B2 CoFe (Pm-3m) was studied in r²SCAN, where its net magnetic moment μ equals 2.41 μB per atom. Experimentally, CoFe (Pm-3m) has a saturation moment per atom of 2.4 μB (nearly complete atomic order).
Within PBEsol+U, rhombohedral FeBi<sub>2</sub>ScO<sub>6</sub> (#146) (+0.75% biaxial strain in the (0001) plane) (remark: not the ground state) is found to have a net magnetic moment μ of 0.50 μB per atom.